scalar-relativistic r²SCAN run on isolated neutral Ti–Zr diatomic system, lowest-lying state found, central collision (b = 0), energy in the centre-of-mass frame (remark: not checked against measurements; r2SCAN's free Ti atom has a configuration that isn't the lowest in CCSD(T); r2SCAN's free Zr atom has a configuration that isn't the lowest in CCSD(T)) finished: apsis of the collision at 1 eV = 1.678 Å, apsis of the collision at 3 eV = 1.604 Å, apsis of the collision at 10 eV = 1.460 Å, apsis of the collision at 30 eV = 1.274 Å, apsis of the collision at 100 eV = 1.031 Å, apsis of the collision at 300 eV = 0.805 Å
scalar-relativistic r²SCAN run on an isolated pair of neutral C and Ru atoms, lowest electronic state found, head-on collision, by centre-of-mass energy (remark: not checked against measurements) finished: apsis of the collision at 1 eV = 1.226 Å, apsis of the collision at 3 eV = 1.191 Å, apsis of the collision at 10 eV = 1.107 Å, apsis of the collision at 30 eV = 0.977 Å, apsis of the collision at 100 eV = 0.794 Å, apsis of the collision at 300 eV = 0.606 Å